Calculated properties

rev-vdW-DF2 gives the (112̄0) BaCu₂In surface in R3̄m (slab thickness = 4.5 Å) an E_vac − EF of 3.25 eV.
HLE17 gives the (110) surface of NbWMo in C2/m (7.8 Å film) an E_vac − EF of 4.28 eV.
PBEsol gives the (110) Pd₈AgTe₂ surface in C2/m (slab thickness = 7.8 Å) an E_vac − EF of 4.64 eV.
vdW-DF3-opt1 predicts that the (001) surface of Ti5VRh6 in Immm (12.1 Å film) has an E_vac − EF of 4.49 eV.
r²SCAN predicts that the (101̄0) Ti₃N surface in R3̄c (slab thickness = 4.4 Å) has an E_vac − EF of 3.25 eV.
optB86b-vdW predicts that the (100) surface of SrPdAl3 in I4mm (6.5 Å film) has an E_vac − EF of 3.62 eV.
r2SCAN+SOC predicts that the (100) La₅P₄S surface in I4/mmm (slab thickness = 8.4 Å) has an E_vac − EF of 2.59 eV.
LDA gives a (11-20) film of PdTe (about 10 Å thick, with Fe for the outermost Pd) an E_vac − EF of 4.62 eV.
HSE12 gives the (100) surface of Rh2Pt in I4/mmm (9.5 Å film) an E_vac − EF of 4.78 eV.
PBEsol gives the (110) PtGaGe surface in F4̄3m (slab thickness = 8.4 Å) an E_vac − EF of 4.81 eV.
optB88-vdW gives the (010) Y₇Pt₂Se₂ surface in Imm2 (slab thickness = 15.1 Å) an E_vac − EF of 3.75 eV.
HSE06 predicts that a (110) film of Ba2ZnIn (about 14 Å thick, with Sr for the outermost Ba) has an E_vac − EF of 2.92 eV.
r²SCAN gives the (100) Y₂Au₂Pb surface in P4₂/mnm (slab thickness = 11.9 Å) an E_vac − EF of 3.53 eV.
vdW-DF3-opt2 gives a free-standing 2D crystal of Hf₃Te₂ in I4/mmm (2-layer slab) an E_vac − EF of 4.25 eV.
HSE06 predicts that the (101̄0) MgLaPd surface in P6̄2m (slab thickness = 13.2 Å) has an E_vac − EF of 2.68 eV.
r²SCAN gives the (010) Sc₃TeSe surface in P2₁/m (slab thickness = 7.8 Å) an E_vac − EF of 3.40 eV.